hydrogen-terminated silicon (111) with one Si-H bond per top-layer atom, etch step (*Si)SiBr3 + H2O(g) → *SiH + SiBr3(OH)(g) (H2O breaking the last Si-Si back bond), 1.15 nm² cell
functional: HSE06-D3(BJ)//r2SCAN+rVV10
remark: its k-points omit Γ, so the gap may be too wide
position of the slab's lowest empty electronic level after the step and loss of any gaseous product (vacuum level set to zero): -3.42 eV

α-quartz SiO2(0001) with a silanol number of 9.7 OH/nm² (all geminal), etch step (*O)SiF3 + MeOH(g) → *OH + SiF3(OCH3)(g) (MeOH breaking the last Si-O back bond; once the site has reacted with 1 HF), 1.44 nm² cell
functional: HSE06-D3(BJ)//r2SCAN+rVV10
position of the slab's lowest empty electronic level after the step and loss of any gaseous product (vacuum level set to zero): -1.23 eV

dimerized Ge(100)-(2×1) with one terminal Ge-H bond per dimer atom, etch step (*Ge)2(*GeH)GeH + HCl(g) → (*Ge)2(*GeH)GeCl + H2(g) (HCl replacing H), 1.28 nm² cell
functional: HSE06-D3(BJ)//r2SCAN+rVV10
remark: its k-points omit Γ, so the gap may be too wide
position of the slab's lowest empty electronic level after the step and loss of any gaseous product (vacuum level set to zero): -3.67 eV

Si0.5Ge0.5(100), with OH on each dimer's Si and H on its Ge, on alternate sides of the row, etch step (*Ge)(*GeH)(*Si)Si(OH) + H2O(g) + H2O(g) → (*Ge)(*Si)Si(OH)2 + *GeH2 + H2O(g) (H2O breaking the Si-Ge dimer bond, with a second H2O as the proton's relay), at the Si that starts bonded to O at 1.66, Si at 2.36, Ge at 2.40 and Ge at 2.46 Å, whose 2.46 Å bond breaks, 1.22 nm² cell
functional: r2SCAN+rVV10
remark: its k-points omit Γ, so the gap may be too wide; one random arrangement of the alloy
position of the slab's lowest empty electronic level after the step and loss of any gaseous product (vacuum level set to zero): -3.23 eV

β-Si3N4(0001) slab with 6.0 NH2 and 6.0 NH surface sites per nm², reaction N-H* + AlMe2(OiPr) → N-AlMe2* + iPrOH (first ligand exchange), 1.50 nm² cell
functional: HSE06-D3(BJ)//r2SCAN+rVV10
slab ε_LUMO referenced to the vacuum level (after the step, any evolved gas removed): -0.90 eV

4H-SiC(0001) with all other surface sites terminated by H, reaction SiH3* + H* → SiH2* + H2(g) (elimination from an adsorbed fragment; the group's H leaves with the other site's H, and its Si atom bonds to that site) at two neighbouring top atoms (Si-SiH3 and Si-H), 0.98 nm² cell
functional: r2SCAN+rVV10
remark: its k-points omit Γ, so the gap may be too wide
slab ε_LUMO referenced to the vacuum level (after the step, any evolved gas removed): -3.05 eV